{"compound": "ZrTi2N3", "space_group": "I4/mmm", "system": "-1% biaxial strain in the (001) plane", "method": "DFT (PBEsol)", "remark": "without LO-TO splitting", "highest-frequency Γ mode without LO–TO splitting [cm⁻¹]": 630}